We ran HSE06 on a film, in (100) orientation, of Zn5Pd2 (ca. 13 Å thick, outermost zinc exchanged for mercury) and found that its average DOS within approximately ±0.2 eV of the Fermi level is 0.272 states/eV per atom. When Zr3MoN6 (Cmc21) is calculated with PET-OMat-S (machine-learned potential), the bulk modulus B0 is 171 GPa.